{"formula": "monoclinic HfO2", "sg": "P21/c", "case": "interstitial B, net spin 1 μB at charge 0 and 0 μB at charge -1", "xc": "r2SCAN", "remark": "one charge is never the lowest (negative U); the host also self-traps holes; such energies were too low in their lab check", "vertical emission energy for radiative capture of a hole by the defect in charge state -1 [eV]": 2.52}